Computed values

tetragonal IrGa4Al [I4/mcm], Si_Ga center, sublattice concentration 1/16; SOGGA; substitution energy -0.20 eV
tetragonal TiRh2Al [I4/mmm], neutral V_Ti center, relative to the pure elements, supercell of 32 atoms; HSE (remark: doubtful: it includes the strain energy of another functional's geometry); formation energy 3.33 eV
tetragonal WIr5Al4 [P4/mmm]; optB88-vdW; density of states within about 0.2 eV of the Fermi level 0.255 states/eV per atom
orthorhombic ZrTa5Mo6 [Immm], (001) facet, 20.4 Å slab; HSE; density of states within about 0.2 eV of the Fermi level 0.705 states/eV per atom